DFT results

Calculations on GaAl3B2N6 (P3m1) (at 2.5 GPa) with r²SCAN yield a mean electron effective mass of 0.41 m_e. With rev-vdW-DF2, we obtain for WOBr2I2 (P1, triclinic) a mean electron effective mass of 0.41 m_e.